Calculated properties

Sc2Zr2O7 (space group C2/m, monoclinic) by r²SCAN => hull distance 178 meV atom⁻¹, cohesion energy 7.19 eV/atom, crystal density 3.96 g/cm3